First-principles data

formula	case	theory	remark	electron affinity [eV]
In<sub>5</sub>GaS<sub>6</sub>	2D sheet, in the In<sub>5</sub>GaSe<sub>6</sub> lattice	GGA-PBEsol	doubtful	4.9